Calculated properties

* Σ3 (11-1)/(-1-15)[1-10] asymmetric tilt grain boundary in fcc Cu, tension ⊥ GB, T = 0 K, fixed lateral cell, 39-site bicrystal, min. width 2.5 Å, GB–GB distance 14 Å, E_cut 450 eV, ε vs. clean bicrystal length, tension > 0: r2SCAN normal stress σ at a strain of 14.25% 17.3 GPa